- SrMgAgZn (R3m), (11-20) surface, 9.3 Å film: PET-MAD-S 1.6 (machine-learned potential) specific surface energy 0.7 J/m^2
- MgCdS₂(010) surface (Pmc2₁, No. 26), 14.1 Å thick: HISS+SOC (remark: doubtful: it includes the strain energy of another functional's geometry) specific surface energy 0.5 J/m^2
- LiLa₂NbO₆(010) surface (P2₁/c, No. 14), 5.8 Å thick: PBEsol specific surface energy 1.0 J/m^2
- ZrAuGa(110) surface (F4̄3m, No. 216), 13.2 Å thick: r²SCAN specific surface energy 1.9 J/m^2
- Hf4Se (I-42d), (100) surface, 12.4 Å film: MACE-MPA-0 (machine-learned potential) specific surface energy 1.2 J/m^2
- orthorhombic LaS₂(100) surface, 8.0 Å thick: PBEsol specific surface energy 0.7 J/m^2
- CsCaSbCl₆(112̄0) surface (P312, No. 149), 10.5 Å thick: r²SCAN+SOC (remark: doubtful: it includes the strain energy of another functional's geometry) specific surface energy 0.2 J/m^2
- LaY2RhPd2Sn3 (Amm2), (010) surface, 12.9 Å film: GAM (remark: doubtful: it includes the strain energy of another functional's geometry) specific surface energy 1.1 J/m^2
- YSc₂InN₄(110) surface (Imma, No. 74), 9.2 Å thick: r²SCAN specific surface energy 1.1 J/m^2
- Y₆C₂N(010) surface (C2/m, No. 12), 5.3 Å thick: BEEF-vdW (remark: doubtful: it includes the strain energy of another functional's geometry) specific surface energy 1.4 J/m^2
- Ti (R-3m), (11-20) surface, 5.8 Å film: HSE06 (remark: doubtful: it includes the strain energy of another functional's geometry) specific surface energy 2.0 J/m^2 [lab value: Ti (phase not stated): mean surface energy 1.69 J/m² (at the melting point)]
- Hf5MoFe4 (P4/mmm), (110) surface, 6.6 Å film: r²SCAN+rVV10 (remark: doubtful: it includes the strain energy of another functional's geometry) specific surface energy 2.5 J/m^2
- Y₃CoTe(110) surface (P2₁/m, No. 11), 10.4 Å thick: r²SCAN (remark: doubtful: it includes the strain energy of another functional's geometry) specific surface energy 1.2 J/m^2
- Hf2FeIn (P4/mmm), (110) surface, 10.7 Å film: r²SCAN specific surface energy 1.5 J/m^2
- MoSi2-type Au₂Al(100) surface, 10.0 Å thick: r²SCAN+SOC specific surface energy 1.3 J/m^2
- Hf₄Rh₃Zn(100) surface (I4/mmm, No. 139), 6.9 Å thick: SevenNet-l3i5 (machine-learned potential) (remark: doubtful: the cells may differ in a second way, such as a distortion that only some of them made, so their differences needn't come from the stated change) specific surface energy 1.1 J/m^2
- ScTi2Zn6 (P6/mmm), (10-10) surface, 19.1 Å film: rev-vdW-DF2 (remark: doubtful: it includes the strain energy of another functional's geometry) specific surface energy 1.7 J/m^2
- Pt2PdB (Cmcm), (100) surface, 6.7 Å film: r²SCAN+SOC (remark: doubtful: it includes the strain energy of another functional's geometry) specific surface energy 1.6 J/m^2
- Pt₅Ag₄(110) surface (I4/mmm, No. 139), 12.0 Å thick: PBEsol specific surface energy 1.6 J/m^2
- Ti₄Co₃Pd(112̄0) surface (R3̄m, No. 166), 8.5 Å thick: EAM (force field) specific surface energy 1.6 J/m^2
- Mg₂CuAl(0001) surface (P6₃/mmc, No. 194), 12.6 Å thick: PET-OMat-S (machine-learned potential) specific surface energy 0.7 J/m^2
- ZrPS(100) surface (P4/nmm, No. 129), 5.3 Å thick: mBEEF (remark: doubtful: it includes the strain energy of another functional's geometry) specific surface energy 1.0 J/m^2
- Sr₂ZnPBi(100) surface (Cmc2₁, No. 36), 8.8 Å thick: r²SCAN specific surface energy 0.6 J/m^2
- Ca₄Ga₂N(110) surface (I4₁/amd, No. 141), 8.4 Å thick: WC (remark: doubtful: it includes the strain energy of another functional's geometry) specific surface energy 1.0 J/m^2